formula & symmetry & theory & calculated minimum direct band gap [eV] \\
\hline
cubic copper(I) tetracyanoborate & P-43m & N12 & 3.572 \\